Computed values

crystal; symmetry; theory; λ_ep
NiGa; P6/mmm; linear response in PBEsol; 0.20
palladium monohydride; P3m1; linear response in PBEsol; 0.51
Sr2Cd; I4/mmm; linear response in PBEsol; 0.21
PaGe; Fm-3m; linear response in PBEsol; 0.14
BaYTe2; P6_3/mmc; linear response in PBEsol; 0.29
ScHfRu2; Fm-3m; linear response in PBEsol; 0.14
NaSnTe2; R-3m; linear response in PBEsol; 0.50
SrRu2Ge2; I4/mmm; linear response in PBEsol; 0.20